Computed values

Task: estimate the r2SCAN result for H_i in a melt-quenched a-InGaZnO₄ model, dT/dt = -270 K/ps during the quench (averaged over all O with 3 In and 1 Ga nearest neighbours) (remark: a learned potential made the glass; not checked against measurements).
Answer: ΔE relative to the O-site average, q = +1 0.33 eV